{"formula": "O interstitial near the amorphous HfO2/monolayer WSe2 interface", "case": "0.2 Å into the monolayer WSe2 from interface 1, bonded to 1 Hf + 1 Se at charge 0, bonded to 3 Hf at charge -2", "xc": "HISS", "remark": "one site in one model; one charge is only metastable; the defect moves or rebonds away from this site; not converged with the cell's size; its depth differs with its charge; the same calculation in HSE06 missed its lab check", "energy separation from the monolayer WSe2 VBM up to the (0/-2) transition level [eV]": -0.03, "energy separation from the monolayer WSe2 VBM up to the (-1/-2) transition level [eV]": -1.33}